With LAK on r²SCAN geometries, we obtain for an O atom (bonded to 2 In and 2 Ga; 2.91 Å from the defect) at an O vacancy holding one H (charge +1; as H on metal; the missing O was bonded to 1 In, 1 Ga and 1 Zn; nearest metals Ga at 1.7 Å, Zn at 2.1 Å, In at 2.3 Å, Zn at 2.8 Å and Zn at 3.0 Å) in amorphous InGaZnO4 (remark: such values missed their lab check; a learned potential made the glass) a ¹⁷O QCC (C_Q) of 0.80 MHz.